La4Ni2Al5 (P2/m)
functional: r2SCAN meta-GGA
single-crystal elastic constant C44: 33.6 GPa
single-crystal elastic constant C55: 20.0 GPa
single-crystal elastic constant C66: 28.3 GPa
single-crystal elastic constant C15: 9.0 GPa
single-crystal elastic constant C25: -0.3 GPa
single-crystal elastic constant C35: 6.0 GPa

monoclinic C5H6N3NaO7 (P2_1/m)
functional: r²SCAN+rVV10
in-plane effective electron mass m*e,∥: 13 m_0
electron DOS effective mass: 5.5 m_0
300 K effective density of conduction-band states NC: 3.2e+20 per cm³
CB1–CB2 separation: 0.13 eV
hole mass: 6.9 m_0
effective mass of holes within the layers: 14 m_0

monoclinic RuCoP4 (P2/m)
functional: r2SCAN meta-GGA
E_f: -0.57 eV per atom

Y8CuSe4S3 (R-3m)
functional: r2SCAN meta-GGA
number of electrons in occupied 4d states per Y atom: 2.2
number of electrons in occupied 3d states per Cu atom: 9.6
normalized first moment of the occupied Cu 3d projected density of states about EF: -3.53 eV
number of electrons in occupied 4p states per Se atom: 4.6
normalized first moment of the occupied Se 4p projected density of states about EF: -4.88 eV
number of electrons in occupied 3p states per S atom: 4.6

monoclinic TaSrTlS4 (P2_1/m)
functional: r²SCAN+rVV10
rate of change of the band gap with pressure: -59.1 meV/GPa
calculated volumetric deformation potential of the energy gap: 1.43 eV
calculated hydrostatic deformation potential of the lowest direct gap (dE/d ln V): 1.39 eV
bulk modulus B: 24.2 GPa

triclinic C22H34MnN6O12 (P-1)
functional: r²SCAN+rVV10
single-crystal elastic constant C45: 2.3 GPa
single-crystal elastic constant C46: 1.8 GPa
single-crystal elastic constant C56: 0.4 GPa

CaLaPdSi3 (Fmmm)
functional: r2SCAN meta-GGA
single-crystal elastic constant C44: 36.0 GPa
single-crystal elastic constant C55: 69.4 GPa
single-crystal elastic constant C66: 50.3 GPa

rhombohedral GaZnNi2Sc4 (R-3m)
functional: r2SCAN meta-GGA
reflectivity at 450 nm: 50 %
reflectivity at 550 nm: 37 %
reflectivity at 633 nm: 34 %
reflectivity at 650 nm: 34 %

K2GeBr2Cl2 (I4/mmm)
functional: r2SCAN meta-GGA
r2SCAN-calculated gap in the absence of spin-orbit effects: 1.50 eV

tetragonal MgCa3Te4 (P4/mmm)
functional: r²SCAN+rVV10 shifted to the HSE06 gap
ordinary refractive index at 589 nm: 2.73
index of refraction along c at a wavelength of 589 nm: 2.72

Cs2Zn3S4 (Ibam)
functional: r²SCAN+rVV10
elastic shear modulus: 20.7 GPa
E: 52.0 GPa
Poisson's ratio ν: 0.26
ρ: 4.34 g/cm^3
bulk modulus B: 35.5 GPa
universal anisotropy index A^U: 0.19
expt.: density = 4.22 g/cm³ (Cs2Mn3S4 type, directly measured density)

monoclinic Mo3TlRb2F12 (C2/m)
functional: r²SCAN+U
average volume per atom: 18.9 Å³/atom

cubic Fe6CrGe (Pm-3)
functional: r2SCAN meta-GGA
free-carrier plasma frequency: 3.99 eV
rms electron group velocity at EF: 3.53 ×10⁵ m/s
figure of merit ρ0λ: 13.4 ×10⁻¹⁶ Ω m²
transport spin polarisation: 60 %

monoclinic ZnAu5Ag6 (C2/m)
functional: r2SCAN meta-GGA
Au–Au nearest-neighbor distance: 2.79 Å
NN Au–Zn separation: 2.81 Å
Ag–Ag nearest-neighbor distance: 2.84 Å
NN Ag–Au separation: 2.87 Å

Sc3Ga4Al2 (C2/m)
functional: r2SCAN meta-GGA
imaginary part of the dielectric constant due to interband transitions at 0.5 eV: 58
imaginary part of the dielectric constant due to interband transitions at 0.75 eV: 36
imaginary part of the dielectric constant due to interband transitions at 1 eV: 31
imaginary part of the dielectric constant due to interband transitions at 1.25 eV: 31
imaginary part of the dielectric constant due to interband transitions at 1.5 eV: 28
imaginary part of the dielectric constant due to interband transitions at 2 eV: 23

HfPd6In (P4/mmm)
functional: r2SCAN meta-GGA
single-crystal elastic constant C11: 242 GPa
single-crystal elastic constant C12: 144 GPa
single-crystal elastic constant C13: 139 GPa
single-crystal elastic constant C33: 237 GPa
single-crystal elastic constant C44: 90.5 GPa
single-crystal elastic constant C66: 92.7 GPa

tetragonal RhGaCoS4 (P4_122)
functional: r2SCAN meta-GGA
mean atoms-in-molecules (AIM) charge on Co: 0.81 e
mean atoms-in-molecules (AIM) charge on Ga: 1.19 e
mean atoms-in-molecules (AIM) charge on Rh: 0.63 e
mean atoms-in-molecules (AIM) charge on S: -0.66 e

orthorhombic GaCu2Pd3 (Cmmm)
functional: r2SCAN meta-GGA
average interband dielectric loss factor ε″ over the 800–2500 nm band: 25

monoclinic Sn3Se4 (C2/m)
functional: r²SCAN+rVV10
ρλ product along the least favorable axis: 35.1 ×10⁻¹⁶ Ω m²

orthorhombic Na2Si2S5 (Cmcm)
functional: r2SCAN meta-GGA
number of electrons in occupied 3p states per Si atom: 2.2
number of electrons in occupied 3p states per S atom: 4.8
barycentre of the filled part of the S 3p band referenced to the valence band edge Ev: -1.80 eV

monoclinic PtSbS4 (C2/m)
functional: r²SCAN+rVV10
D(EF): 0.65 per eV per atom

BaAu2SbSe4 (I222)
functional: r²SCAN+rVV10
density of states at the Fermi level with spin-orbit coupling: 0.66 per eV per atom

orthorhombic VBiO4 (Cmcm)
functional: r2SCAN meta-GGA
mean Bi Bader volume: 18.0 Å³
mean V Bader volume: 7.8 Å³
mean O Bader volume: 17.3 Å³

tetragonal Ga5Rh4Mn (P4/mmm)
functional: r2SCAN meta-GGA
average volume per atom: 13.7 Å³/atom